First-principles data

AlFeCrB₂ [Amm2, orthorhombic]
functional: DFT (r2SCAN)
chromium 3d occupation number per atom: 5.3
chromium 3d band centre (filled states only, Fermi level at zero): -2.53 eV
iron 3d occupation number per atom: 6.9
iron 3d band centre (filled states only, Fermi level at zero): -2.61 eV
aluminum 3p occupation number per atom: 2.1
aluminum 3p band centre (filled states only, Fermi level at zero): -4.63 eV

La3YAg4 [P4/mmm]
functional: DFT (r2SCAN)
lanthanum 5d occupation number per atom: 2.3
lanthanum 5d band centre (filled states only, Fermi level at zero): -1.70 eV
lanthanum 4f occupation number per atom: 0.1
lanthanum 4f band centre (filled states only, Fermi level at zero): -1.46 eV
yttrium 4d occupation number per atom: 2.1
yttrium 4d band centre (filled states only, Fermi level at zero): -1.90 eV

Ba(OH)2·3H2O [Pnma]
functional: r²SCAN+rVV10
barium 5p occupation number per atom: 5.9
VBM-referenced center of mass of the occupied Ba 5p partial DOS: -9.86 eV
oxygen 2p occupation number per atom: 5.1
VBM-referenced center of mass of the occupied O 2p partial DOS: -2.52 eV
hydrogen 1s occupation number per atom: 0.4
VBM-referenced center of mass of the occupied H 1s partial DOS: -5.76 eV

Ti₄C₂SbS [P6̄m2, hexagonal]
functional: DFT (r2SCAN)
titanium 3d occupation number per atom: 2.9
titanium 3d band centre (filled states only, Fermi level at zero): -2.91 eV
carbon 2p occupation number per atom: 3.4
carbon 2p band centre (filled states only, Fermi level at zero): -3.67 eV
antimony 5s occupation number per atom: 1.6
antimony 5s band centre (filled states only, Fermi level at zero): -10.18 eV

Ru₄MgSi₃ [P4/mmm, tetragonal]
functional: DFT (r2SCAN)
ruthenium 4d occupation number per atom: 7.7
ruthenium 4d band centre (filled states only, Fermi level at zero): -2.57 eV
silicon 3p occupation number per atom: 2.7
silicon 3p band centre (filled states only, Fermi level at zero): -4.58 eV

C11H21AuCl4N2 [Cmc21]
functional: r²SCAN+rVV10
nitrogen 2p occupation number per atom: 3.2
VBM-referenced center of mass of the occupied N 2p partial DOS: -5.96 eV
hydrogen 1s occupation number per atom: 0.7
VBM-referenced center of mass of the occupied H 1s partial DOS: -4.82 eV
gold 5d occupation number per atom: 9.0
VBM-referenced center of mass of the occupied Au 5d partial DOS: -4.06 eV

Zn₂AgPt [Fm3̄m, cubic]
functional: DFT (r2SCAN)
platinum 5d occupation number per atom: 9.4
platinum 5d band centre (filled states only, Fermi level at zero): -3.35 eV
silver 4d occupation number per atom: 9.9
silver 4d band centre (filled states only, Fermi level at zero): -5.45 eV
zinc 3d occupation number per atom: 10
zinc 3d band centre (filled states only, Fermi level at zero): -7.67 eV

GaMoTa [I4mm, tetragonal]
functional: DFT (r2SCAN)
gallium 4p occupation number per atom: 2.3
gallium 4p band centre (filled states only, Fermi level at zero): -3.23 eV

Au₈Si [I4/mmm, tetragonal]
functional: DFT (r2SCAN)
gold 5d occupation number per atom: 9.7
gold 5d band centre (filled states only, Fermi level at zero): -4.49 eV
silicon 3p occupation number per atom: 2.9
silicon 3p band centre (filled states only, Fermi level at zero): -4.36 eV

Pt₄Ca₃Sr₂ [P2₁/c, monoclinic]
functional: DFT (r2SCAN)
platinum 5d occupation number per atom: 9.5
platinum 5d band centre (filled states only, Fermi level at zero): -2.70 eV

Cu₂Ba₃K₂Sb₂S₁₀ [C2/m, monoclinic]
functional: r²SCAN+rVV10
potassium 3p occupation number per atom: 6.0
VBM-referenced center of mass of the occupied K 3p partial DOS: -14.14 eV
barium 5p occupation number per atom: 6.0
VBM-referenced center of mass of the occupied Ba 5p partial DOS: -12.72 eV
copper 3d occupation number per atom: 9.7
VBM-referenced center of mass of the occupied Cu 3d partial DOS: -1.91 eV

La4Ru2Au [Cc]
functional: DFT (r2SCAN)
lanthanum 5d occupation number per atom: 2.1
lanthanum 5d band centre (filled states only, Fermi level at zero): -1.96 eV
lanthanum 4f occupation number per atom: 0.2
lanthanum 4f band centre (filled states only, Fermi level at zero): -1.75 eV
ruthenium 4d occupation number per atom: 7.4
ruthenium 4d band centre (filled states only, Fermi level at zero): -1.98 eV

Zn₃TiZr₅ [P6₃/mcm, hexagonal]
functional: DFT (r2SCAN)
zirconium 4d occupation number per atom: 3.4
zirconium 4d band centre (filled states only, Fermi level at zero): -1.37 eV
titanium 3d occupation number per atom: 2.9
titanium 3d band centre (filled states only, Fermi level at zero): -1.12 eV
zinc 3d occupation number per atom: 9.9
zinc 3d band centre (filled states only, Fermi level at zero): -6.98 eV

Al₃ZnPd [Cmce, orthorhombic]
functional: DFT (r2SCAN)
palladium 4d occupation number per atom: 9.3
palladium 4d band centre (filled states only, Fermi level at zero): -4.53 eV
zinc 3d occupation number per atom: 10
zinc 3d band centre (filled states only, Fermi level at zero): -7.52 eV
aluminum 3p occupation number per atom: 2.3
aluminum 3p band centre (filled states only, Fermi level at zero): -3.99 eV

BiFe₆O₂₆P₆ [Pm, monoclinic]
functional: r²SCAN+U
bismuth 6s occupation number per atom: 1.9
bismuth 6s band centre (filled states only, Fermi level at zero): -8.64 eV
bismuth 6p occupation number per atom: 1.2
bismuth 6p band centre (filled states only, Fermi level at zero): -4.67 eV
iron 3d occupation number per atom: 5.6
iron 3d band centre (filled states only, Fermi level at zero): -5.69 eV

GaZnPt₂ [P4/mmm, tetragonal]
functional: DFT (r2SCAN)
platinum 5d occupation number per atom: 9.1
platinum 5d band centre (filled states only, Fermi level at zero): -4.05 eV
zinc 3d occupation number per atom: 10
zinc 3d band centre (filled states only, Fermi level at zero): -7.97 eV
gallium 4s occupation number per atom: 1.3
gallium 4s band centre (filled states only, Fermi level at zero): -7.93 eV

C₂₄H₂₂ClNO₃ [P1, triclinic]
functional: r²SCAN+rVV10
nitrogen 2p occupation number per atom: 3.9
VBM-referenced center of mass of the occupied N 2p partial DOS: -4.20 eV
chlorine 3p occupation number per atom: 5.1
VBM-referenced center of mass of the occupied Cl 3p partial DOS: -3.30 eV

InPd₄Sr₂Sb₃ [P4̄m2, tetragonal]
functional: DFT (r2SCAN)
palladium 4d occupation number per atom: 9.4
palladium 4d band centre (filled states only, Fermi level at zero): -3.26 eV
indium 5s occupation number per atom: 1.3
indium 5s band centre (filled states only, Fermi level at zero): -5.67 eV
indium 5p occupation number per atom: 2.2
indium 5p band centre (filled states only, Fermi level at zero): -2.91 eV

Ba4Cu3SnO9 [Pm-3n]
functional: r²SCAN+U
barium 5p occupation number per atom: 5.9
VBM-referenced center of mass of the occupied Ba 5p partial DOS: -10.92 eV
copper 3d occupation number per atom: 9.3
VBM-referenced center of mass of the occupied Cu 3d partial DOS: -3.93 eV
tin 5s occupation number per atom: 0.6
VBM-referenced center of mass of the occupied Sn 5s partial DOS: -7.21 eV

Cr₂Eu₂O₇ [C2/m, monoclinic]
functional: r²SCAN+U
oxygen 2p occupation number per atom: 4.8
oxygen 2p band centre (filled states only, Fermi level at zero): -4.10 eV

Al₄Sc₃Y [Pmma, orthorhombic]
functional: DFT (r2SCAN)
yttrium 4d occupation number per atom: 2.4
yttrium 4d band centre (filled states only, Fermi level at zero): -2.09 eV
scandium 3d occupation number per atom: 1.9
scandium 3d band centre (filled states only, Fermi level at zero): -1.71 eV
aluminum 3p occupation number per atom: 2.4
aluminum 3p band centre (filled states only, Fermi level at zero): -2.54 eV

LaLiSiO₄ [P2₁/c, monoclinic]
functional: DFT (r2SCAN)
oxygen 2p occupation number per atom: 5.0
VBM-referenced center of mass of the occupied O 2p partial DOS: -1.86 eV

Sc₃Tl₂KF₁₂ [R3̄m, rhombohedral]
functional: DFT (r2SCAN)
scandium 3d occupation number per atom: 1.0
VBM-referenced center of mass of the occupied Sc 3d partial DOS: -3.54 eV
fluorine 2p occupation number per atom: 5.6
VBM-referenced center of mass of the occupied F 2p partial DOS: -2.70 eV

Ru₅MnTa₆ [Immm, orthorhombic]
functional: DFT (r2SCAN)
tantalum 5d occupation number per atom: 3.8
tantalum 5d band centre (filled states only, Fermi level at zero): -3.46 eV
manganese 3d occupation number per atom: 5.9
manganese 3d band centre (filled states only, Fermi level at zero): -2.05 eV
ruthenium 4d occupation number per atom: 7.3
ruthenium 4d band centre (filled states only, Fermi level at zero): -3.66 eV

Au4Ga2Sn [R-3m]
functional: DFT (r2SCAN)
tin 5s occupation number per atom: 1.6
tin 5s band centre (filled states only, Fermi level at zero): -7.33 eV
tin 5p occupation number per atom: 2.8
tin 5p band centre (filled states only, Fermi level at zero): -3.47 eV

PtCoSbO₆ [P3̄1c, trigonal]
functional: r²SCAN+U
antimony 5p occupation number per atom: 1.0
antimony 5p band centre (filled states only, Fermi level at zero): -5.40 eV
oxygen 2p occupation number per atom: 4.9
oxygen 2p band centre (filled states only, Fermi level at zero): -3.49 eV

BaAu2AlSe4 [I222]
functional: r²SCAN+rVV10
barium 5p occupation number per atom: 6.0
barium 5p band centre (filled states only, Fermi level at zero): -12.56 eV
gold 5d occupation number per atom: 9.6
gold 5d band centre (filled states only, Fermi level at zero): -3.65 eV
aluminum 3p occupation number per atom: 1.7
selenium 4p occupation number per atom: 4.8

SnP₄ [P2₁/c, monoclinic]
functional: DFT (r2SCAN)
tin 5s occupation number per atom: 1.8
tin 5s band centre (filled states only, Fermi level at zero): -6.69 eV
tin 5p occupation number per atom: 1.9
tin 5p band centre (filled states only, Fermi level at zero): -4.73 eV
phosphorus 3p occupation number per atom: 3.4
phosphorus 3p band centre (filled states only, Fermi level at zero): -5.21 eV

In₂CuSe₃I [Cm, monoclinic]
functional: r²SCAN+rVV10
copper 3d occupation number per atom: 9.8
VBM-referenced center of mass of the occupied Cu 3d partial DOS: -1.59 eV
indium 5s occupation number per atom: 1.0
VBM-referenced center of mass of the occupied In 5s partial DOS: -6.69 eV
indium 5p occupation number per atom: 1.6
selenium 4p occupation number per atom: 4.6

K₃Se₂S [P6̄2m, hexagonal]
functional: r²SCAN+rVV10
potassium 3p occupation number per atom: 6.0
VBM-referenced center of mass of the occupied K 3p partial DOS: -13.57 eV
selenium 4p occupation number per atom: 4.8
VBM-referenced center of mass of the occupied Se 4p partial DOS: -1.80 eV
sulfur 3p occupation number per atom: 4.8
VBM-referenced center of mass of the occupied S 3p partial DOS: -2.19 eV

ZnCuGd₂As₂O₂ [P4̄m2, tetragonal]
functional: DFT (r2SCAN)
gadolinium 5d occupation number per atom: 1.4
gadolinium 5d band centre (filled states only, Fermi level at zero): -4.18 eV
gadolinium 4f occupation number per atom: 7.1
gadolinium 4f band centre (filled states only, Fermi level at zero): -4.51 eV
copper 3d occupation number per atom: 9.7
copper 3d band centre (filled states only, Fermi level at zero): -2.80 eV

Cs₂Ga₂O₇B₂ [P2₁/c, monoclinic]
functional: DFT (r2SCAN)
cesium 5p occupation number per atom: 5.9
VBM-referenced center of mass of the occupied Cs 5p partial DOS: -6.34 eV
gallium 4s occupation number per atom: 0.5
VBM-referenced center of mass of the occupied Ga 4s partial DOS: -6.02 eV
gallium 4p occupation number per atom: 0.8
VBM-referenced center of mass of the occupied Ga 4p partial DOS: -3.68 eV